At the HSE06 hybrid DFT level, Na on In's site in bixbyite In2O3 (Ia-3) (on the 24d site with 6 O neighbours at a mean 2.19 Å, with the pure elements as reservoirs) (remark: not checked against measurements) shows a formation energy with the Fermi level at midgap of 3.95 eV, a most stable charge state with the Fermi level at midgap of 0.00 e, a defect formation energy ΔH_D,q (q = +2, E_F = E_V) of 2.56 eV, a defect formation energy ΔH_D,q (q = +1, E_F = E_V) of 2.71 eV, a defect formation energy ΔH_D,q (q = 0, E_F = E_V) of 3.95 eV and a defect formation energy ΔH_D,q (q = -2, E_F = E_V) of 7.08 eV.
According to ωB97X-D3(BJ), gaseous Cu(OMe)2 (name: dimethoxocopper) has a centre-to-ligand Cu–O distance of 1.740 Å and an angle subtended at Cu by two O atoms of 180 °.
At the rev-vdW-DF2 level, an ordered monolayer of the phosphonic acid C6H7O3P (R-PO(OH)2 → RPO3H* + ½ H2, R = phenyl) on bare Au(111) (4.58 molecules per nm², 2 per cell) (remark: this kind of calculation missed its lab check; without the herringbone reconstruction) shows a height of the monolayer's topmost atom above that of the uncoated surface, excluding hydrogen atoms of 7.3 Å.
At the CCSD(T)//ωB97X-D3(BJ) level, the loss of H⁻ from SnH2Br on gas-phase electron attachment to leave neutral SnHBr (remark: not checked against measurements) shows a thermochemical threshold at 0 K of 0.84 eV.
According to HSE06 + Boltzmann transport with a constant relaxation time, SrIn3 (P63/mmc, no. 194) (r²SCAN geometry) (remark: the same calculation in r2SCAN missed its lab check on Hall coefficients for a constant mean free path) has a 295 K ordinary Hall coeff. (low field, B along a, − for electrons, + for holes) of 0.525 ×10⁻¹⁰ m³/C, a R_H (ordinary, B → 0, B ∥ c, T = 295 K, negative if electron-like) of 6.16 ×10⁻¹⁰ m³/C and a low-field ordinary Hall constant at 295 K, averaged over field directions (positive if hole-like) of 2.40 ×10⁻¹⁰ m³/C.
According to r²SCAN + dilute-defect thermodynamics, an Al_i center in Al3Ti (I4/mmm, no. 139) ((Al-Al)_Al dumbbell interstitial, ~⟨001⟩ orientation, D0₂₂ lattice) (remark: not checked against measurements; uses lower magnetic states in which it wasn't relaxed) has an apparent defect formation energy at 300 °C, stoichiometric composition of 2.26 eV, an apparent defect formation energy at 300 °C, 0.2 at.% excess Al of 1.92 eV and an apparent defect formation energy at 300 °C, 0.2 at.% excess Ti of 2.59 eV.
According to CCSD(T)//ωB97X-D3(BJ), Br⁻ formation from gaseous TaCl2Br2 by electron-induced ion-pair dissociation, leaving TaCl2Br⁺ (remark: not checked against measurements) has a thermochemical threshold at 0 K of 7.86 eV.
According to r²SCAN + a Boltzmann size-effect model, D022 Al3Nb ((100)-oriented D0_22 single crystal, current in the (100) plane at 90° to [010], completely diffuse boundary scattering at the surfaces) (remark: not checked against measurements; its bulk resistivity comes from a calculation that missed its lab check) has an electrical resistivity as a 5 nm thin film at 295 K of 69.6 micro-ohm cm, an electrical resistivity as a 10 nm thin film at 295 K of 49.2 micro-ohm cm and an electrical resistivity as a 20 nm thin film at 295 K of 36.9 micro-ohm cm.
At the r²SCAN-D4//ωB97X-D3(BJ) level, the gas-phase dissociative electron attachment e⁻ + HfEtCl → HfEt⁻ + Cl (remark: not checked against measurements; the spin-orbit correction may lower a closed shell slightly too much) shows a thermochemical threshold at 0 K of 5.09 eV.
According to RPBE, interstitial C at the Σ9 (114)[1-10] symmetric tilt grain boundary in bcc W (one C atom per 0.21 nm² of boundary, pulled along its normal at 0 K with the lateral lattice held, 34-site bicrystal 4.5 Å across at its narrowest with boundaries 13 Å apart) (remark: not checked against measurements; usually a few % past an instability) has an ideal tensile strength σ_max (peak normal stress) of 37.9 GPa.
At the r²SCAN+rVV10 level, the reaction [C2H3O2]* + MoO2Br2 → Br* + [C2H3O2]MoO2Br at a full inhibitor layer of acetic acid (bound by AcOH + NH2* → C2H3O2* + NH3; 4.3 per nm²) on amorphous Si3N4 with surface densities of 4.3 NH2 and 4.3 NH per nm² (1.16 nm² supercell) (remark: not checked against measurements; from a constrained structure, not a true saddle; its edge-sharing tetrahedra may be unusually reactive; one patch of a glass that a learned potential made; the slab has a lower form) shows an apparent barrier (transition state vs. separated reactants) of 1.42 eV and an activation barrier relative to the adsorbed state of 2.40 eV.
According to DFT-LDA, a 5-layer stack of WS2 in AbA BaB CbC BcB CbC stacking (sites lettered from the bottom, anions in capitals) (remark: not checked against measurements) has a VBM energy with the top-side vacuum level set to zero of -5.255 eV and a CB edge position vs. top vacuum level of -4.332 eV.
At the transition-state theory on r²SCAN+rVV10 level, dicarbonyl(cyclopentadienyl)(ethyl)ruthenium adsorbed on clean molybdenum (110) surface (1.12 nm² supercell) shows a molecular desorption activation energy from the local Arrhenius slope at 250 °C of 4.35 eV, a log10 of the prefactor of molecular desorption in s⁻¹ at 250 °C of 20.6, a log10(k_des/s⁻¹) for molecular desorption at 150 °C of -31.2, a log10(k_des/s⁻¹) for molecular desorption at 250 °C of -21.3, a log10(k_des/s⁻¹) for molecular desorption at 350 °C of -14.6 and a log10(k_des/s⁻¹) for molecular desorption at 450 °C of -9.8.
According to transition-state theory on r²SCAN+rVV10, HfCl4 adsorbed on a full inhibitor layer of 2,2,6,6-tetramethyl-3,5-heptanedione (enol) (bound by Hthd → C11H19O2* + ½ H2; 1.3 per nm²) on clean copper (111) surface (1.48 nm² slab cell, gas phase at 10 Pa) (remark: not checked against measurements; the inhibitors move aside, over an unknown barrier; with estimated vibrations) has a log₁₀ of the equilibrium fractional surface coverage of the undissociated molecule at 250 °C, reactions excluded of -8.2.
At the LC-ωPBE level, a Ge dangling-bond centre with two Ge and one Si neighbours near the interface of SiO2 and relaxed Si0.25Ge0.75(001) (0.5 Å into the Si0.25Ge0.75 from interface 2, total charge 0, reaction: Ge• + H2 → Ge-H + H) (remark: one path at one site in one model; the released atom ends up bonded, not free; the same calculation in HSE06 missed its lab check) shows an E_a,rev of 1.53 eV.
At the scalar-relativistic r²SCAN level, an isolated pair of neutral O and Y atoms (lowest electronic state found) shows an excitation energy from the lowest to the next electron configuration found at 0.6 Å of 0.60 eV, an excitation energy from the lowest to the next electron configuration found at 0.7 Å of 0.17 eV, an excitation energy from the lowest to the next electron configuration found at 0.8 Å of 0.43 eV, an excitation energy from the lowest to the next electron configuration found at 0.9 Å of 0.33 eV and an excitation energy from the lowest to the next electron configuration found at 1 Å of 0.80 eV.